Computed values

hexagonal monocalcium aluminate by DFT-r2SCAN → magnetic moment per atom 0.0 μB per atom
La1 Li1 O2 (space group P2₁/c) by DFT-r2SCAN → cell volume per atom 13 A^3/atom
monoclinic Gd₂MoO₆ (110) surface by DFT-r2SCAN → surface energy σ 0.9 J/m2
Ca1 Pb1 Te2 (space group R-3m) by DFT-HSE06 → calculated smallest direct gap 2.03 eV
RbMnF₄·H₂O (space group C2/c) by r2SCAN+U → calculated smallest direct gap 2.13 eV
Cd1 Cu2 Ge1 S3 Te1 (space group Cm) by DFT-HSE06 → calculated VBM–CBM gap 1.2 eV
Cr2 Mg1 Se4 (space group Fd-3m) by r2SCAN+rVV10 → magnetic moment per atom 0.9 μB per atom
Ca2 Cl1 H3 (space group P-3m1) by DFT-r2SCAN → D_calc 2.35 g/cm^3, decomposition energy (negative if stable) 19 meV/atom, cohesive energy of the solid 3.27 eV atom⁻¹
RuB4 (space group Pmmn), (110) surface by DFT-r2SCAN → WF 5.4 eV
Mn1 O5 Ti2 (space group Cmcm) by r2SCAN+U → D_calc 4.04 g/cm^3
Al1 Sn3 Zr5 (11-20) surface (space group P6₃/mcm) by DFT-r2SCAN → surface energy σ 1.7 J/m2
Br2 O4 Sr3 Te1 (space group Amm2) by r2SCAN, harmonic → r2SCAN frequency of the lowest optical mode at Γ (negative values denote imaginary frequencies) 57 cm⁻¹, largest vibrational wavenumber at the Brillouin-zone centre (r2SCAN, LO shift omitted) 646 cm⁻¹, lowest cell-doubling phonon frequency (r2SCAN, negative if imaginary) 16 cm⁻¹, largest imaginary phonon frequency (r2SCAN, given as negative, 0 if none) 0 cm⁻¹, upper limit of the r2SCAN phonon spectrum 657 cm⁻¹, ⟨ωph⟩ (r2SCAN) 239 cm⁻¹
CuSbTe (space group Pbcn) by DFT-HSE06 → calculated smallest direct gap 0.60 eV
Br1 Li6 O5 P1 (space group F-43m) by DFT-r2SCAN → magnetic moment per atom 0.0 μB per atom
Rh2AgZn3 (space group Cmmm) by DFT-r2SCAN → modulus of elasticity in shear 71 GPa, elastic modulus (E) 187 GPa
Cu4 K1 Se3 (space group P4/mmm) by DFT-r2SCAN → D_calc 5.65 g/cm^3, decomposition energy (negative if stable) 13 meV/atom, density of states at the Fermi level 0.38 per eV per atom